{"compound": "ZrVPt₄Ga₂", "space_group": "P6̄m2, No. 187", "system": "superlattice period 1 + 1", "method": "HSE", "computed VBM–CBM gap [eV]": 0.0}
{"compound": "CdZn₂BiSb", "space_group": "P3̄m1, No. 164", "system": "superlattice period 2 + 2", "method": "r²SCAN", "crystallographic density Dx [g/cm³]": 7.606, "mean NN distance [Å]": 2.811, "a [Å]": 4.360, "c lattice constant [Å]": 15.22, "average distance between Bi and its 7 nearest neighbours [Å]": 2.956, "average distance between Sb and its 7 nearest neighbours [Å]": 2.888}
{"compound": "Mg₄TiIn", "space_group": "Amm2, No. 38", "method": "GGA-PBEsol", "net spin moment [μB per atom]": 0.2}
{"compound": "Cu3FeSe4", "space_group": "P-43m", "method": "SevenNet-l3i5 (machine-learned potential)", "formation energy from the elements [eV atom⁻¹]": -0.2}
{"compound": "ordered Pd₃Se₀.₅S₀.₅", "space_group": "C2/m, No. 12", "system": "superlattice period 2 + 2", "method": "r²SCAN", "average distance between S and its 6 nearest neighbours [Å]": 2.371, "average distance between Se and its 6 nearest neighbours [Å]": 2.427}
{"compound": "La₂Ir₂Zn", "space_group": "Immm, No. 71", "method": "r²SCAN", "D(E) averaged from about 0.4 eV below to about 0.4 eV above EF [states/eV per atom]": 0.589}
{"compound": "YInN", "space_group": "P3m1", "system": "2 + 2 superlattice", "method": "WC", "D(E) averaged from about 0.4 eV below to about 0.4 eV above EF [states/eV per atom]": 0.410}
{"compound": "TaRhCu", "space_group": "I4mm, No. 107", "method": "RPA@r2SCAN", "formation energy from the elements [eV atom⁻¹]": -0.3}
{"compound": "LaZrCo₂Si₂", "space_group": "P3̄m1, No. 164", "method": "r²SCAN", "crystallographic density Dx [g/cm³]": 6.329, "mean NN distance [Å]": 2.586, "a [Å]": 4.146, "c lattice constant [Å]": 7.124, "average distance between Si and its 4 nearest neighbours [Å]": 2.458}
{"compound": "nickel monosilicide (NiSi)", "space_group": "Pmmn, No. 59", "method": "r²SCAN", "D(E) averaged from about 0.4 eV below to about 0.4 eV above EF [states/eV per atom]": 0.260}
{"compound": "SrCuSi₂", "space_group": "Cmcm, No. 63", "method": "HSE", "computed VBM–CBM gap [eV]": 0.0}
{"compound": "Mo₄Co₂CuNi", "space_group": "Pmm2, No. 25", "system": "superlattice period 2 + 2", "method": "r²SCAN", "average distance between Cu and its 12 nearest neighbours [Å]": 2.634}
{"compound": "Ta₃Ni₂", "space_group": "I4/mmm, No. 139", "method": "LDA", "D(E) averaged from about 0.4 eV below to about 0.4 eV above EF [states/eV per atom]": 0.808}
{"compound": "Cd₅Y", "space_group": "Cmmm, No. 65", "method": "r²SCAN", "formation energy from the elements [eV atom⁻¹]": -0.2}
{"compound": "GdYRu₂Pd₂", "space_group": "Pmma, No. 51", "system": "superlattice period 2 + 2", "method": "PET-OMat-S (machine-learned potential)", "bulk elastic modulus [GPa]": 135}
{"compound": "Sc₂AgMg", "space_group": "Cmcm, No. 63", "method": "AM05", "remark": "doubtful: it includes the strain energy of another functional's geometry", "formation energy from the elements [eV atom⁻¹]": -0.1}
{"compound": "Ba₂Sr₂Pt₂AuZn", "space_group": "P6̄m2, No. 187", "system": "superlattice period 2 + 2", "method": "r²SCAN", "D(E) averaged from about 0.4 eV below to about 0.4 eV above EF [states/eV per atom]": 0.627}
{"compound": "Ta₄VWMn₂", "space_group": "P4/mmm, No. 123", "system": "superlattice period 1 + 1", "method": "GGA-PBEsol", "volume per atom [Å³ per atom]": 15}
{"compound": "ordered SnBiTe₁.₅Se₁.₅", "space_group": "Pm, No. 6", "system": "superlattice period 1 + 1", "method": "rev-vdW-DF2", "formation energy from the elements [eV atom⁻¹]": -0.3}
{"compound": "BaPdAgBiSb", "space_group": "P4/nmm", "system": "1 + 1 superlattice", "method": "PET-MAD-S 1.6 (machine-learned potential)", "single-crystal elastic constant C44 [GPa]": 27.79, "max. Γ phonon freq. (computed cell) [cm-1]": 169.6, "Poisson's ratio from the Hill-averaged bulk and shear moduli": 0.322, "isotropic aggregate VP [km/s]": 3.296, "transverse wave speed cT in a polycrystalline solid [km/s]": 1.688, "Debye characteristic temperature from elastic data [K]": 188.3}
{"compound": "LaWN₂", "space_group": "P4/mmm, No. 123", "method": "HSE", "volume per atom [Å³ per atom]": 14}
{"compound": "ScTiGa", "space_group": "P4/nmm, No. 129", "method": "optPBE-vdW", "D(E) averaged from about 0.4 eV below to about 0.4 eV above EF [states/eV per atom]": 1.163, "spin polarisation of the electronic states near the Fermi level [%]": -1.85, "highest spin magnetic moment among all atomic sites [Bohr magnetons]": 0.285}
{"compound": "YSiGe", "space_group": "P6/mmm, No. 191", "system": "superlattice period 3 + 3", "method": "r²SCAN", "remark": "doubtful", "D(E) averaged from about 0.4 eV below to about 0.4 eV above EF [states/eV per atom]": 0.503}
{"compound": "InSnCu2", "space_group": "P-3m1", "system": "2 + 2 superlattice", "method": "r²SCAN", "D(E) averaged from about 0.4 eV below to about 0.4 eV above EF [states/eV per atom]": 0.332}